Computed values

Calculations on the reaction [C7H5O2]* + Ru(tmm)(CO)3 → [C7H5O2]Ru(tmm)(CO)2* + CO (Ru(tmm)(CO)3 = tricarbonyl(trimethylenemethane)ruthenium) at a full inhibitor layer of benzoic acid (bound by PhCOOH + OH* → C7H5O2* + H2O; 3.4 per nm²) on amorphous SiO2 film surface with an areal OH density of 4.1/nm² (lateral cell area: 1.45 nm²) with r²SCAN+rVV10 (remark: one patch of a glass that a learned potential made; the slab has a lower form) yield a r‡(Ru–O) for the reacting atoms of 2.69 Å and a r‡(Ru–C) for the reacting atoms of 2.90 Å.